Calculated properties

Ti3TaIn2C2 [P3m1], (11-20) surface, 4.7 Å film by DFT (r2SCAN) => computed band gap 0.0 eV